Q: What does harmonic transition-state theory on r2SCAN+rVV10//rev-vdW-DF2 give for the reaction acac* + H2O2* → Hacac* + OOH* on Ir(111) (Hacac: acetylacetone (enol), acac: acetylacetonate) (remark: the same calculation in rev-vdW-DF2 missed its lab check on barriers; a lower minimum than the products' lies just after the saddle)?
A: The log₁₀(k_−1/s⁻¹), reverse step, per site with θ = 1 for each reacting adsorbate, T = 300 °C is 13.1.

Task: estimate the harmonic transition-state theory on r2SCAN+rVV10//rev-vdW-DF2 result for decomposition of adsorbed CH2NH2 to adsorbed CH2 and adsorbed NH2 on Co/Si-terminated CoSi(100) (remark: the same calculation in rev-vdW-DF2 missed its lab check on barriers; the energy of spin polarization is rev-vdW-DF2's; the slab's lower magnetic state isn't used).
Answer: log₁₀(k_−1/s⁻¹), reverse step, per site with θ = 1 for each reacting adsorbate, T = 300 °C 1.5

Q: What does harmonic transition-state theory on RPBE//rev-vdW-DF2 give for the reaction SiI3OC(CH3)(CHC(CH3)(O))* → SiI2OC(CH3)(CHC(CH3)(O))* + I* on Si-terminated MnP-type RhSi(011) (axes b < a < c)?
A: The log₁₀(k_−1/s⁻¹), reverse step, per site with θ = 1 for each reacting adsorbate, T = 300 °C is 0.2 and the log10 of the reactive sticking coefficient at 300 °C is -6.5.

Q: What does harmonic transition-state theory on RPBE//rev-vdW-DF2 give for dissociation of adsorbed CH3C(CH3)N into CH3C(CH2)N* and H* on Si-terminated TaSi2(10-12) (remark: the surface itself rearranges)?
A: The log₁₀(k_−1/s⁻¹), reverse step, per site with θ = 1 for each reacting adsorbate, T = 300 °C is 5.3.

Task: estimate the harmonic transition-state theory on r2SCAN+rVV10//rev-vdW-DF2 result for dissociation of adsorbed SiH3OC(CH3)(CHC(CH3)(O)) into adsorbed SiH2OC(CH3)(CHC(CH3)(O)) and an adsorbed H atom on the (211) surface of Rh (remark: the same calculation in rev-vdW-DF2 missed its lab check on barriers; it probably has a faster way to split; the saddle is mainly another motion than the bond's breaking; the slab's lower magnetic state isn't used).
Answer: log₁₀(k_−1/s⁻¹), reverse step, per site with θ = 1 for each reacting adsorbate, T = 300 °C -7.9 and log10 of the reactive sticking coefficient at 300 °C 0.0

Task: estimate the harmonic transition-state theory on r2SCAN+rVV10//rev-vdW-DF2 result for the reaction CNH2* → NH2* + C* on Si-terminated tetragonal MoSi2(112) (remark: the same calculation in rev-vdW-DF2 missed its lab check on barriers; the surface itself rearranges).
Answer: log₁₀(k_−1/s⁻¹), reverse step, per site with θ = 1 for each reacting adsorbate, T = 300 °C -1.3

Q: What does harmonic transition-state theory on optB88-vdW//rev-vdW-DF2 give for the reaction H2O* + Cl* → HCl* + OH* on Al-terminated Al3Ti(110) (remark: the same calculation in rev-vdW-DF2 missed its lab check on barriers)?
A: The log₁₀(k_−1/s⁻¹), reverse step, per site with θ = 1 for each reacting adsorbate, T = 300 °C is 10.3.

Task: estimate the harmonic transition-state theory on rev-vdW-DF2 result for the splitting of surface-bound SiIN(CH3)2 into surface-bound SiN(CH3)2 and one iodine adatom on the silicon/titanium-terminated (131) face of C54 TiSi2 (a-axis shortest, c-axis longest) (remark: this method missed its lab check on barriers; the barrier may be far too high, as the path may not begin at the reactant's lowest pose; the path may not begin at the reactant's pose; the saddle is mainly another motion than the bond's breaking).
Answer: log₁₀(k_−1/s⁻¹), reverse step, per site with θ = 1 for each reacting adsorbate, T = 300 °C -1.8